Computed values

According to PBE, GaAl₂P₂As (Cm) (+3% biaxial strain in the (001) plane) has a volume of 22.8 Å³ per atom.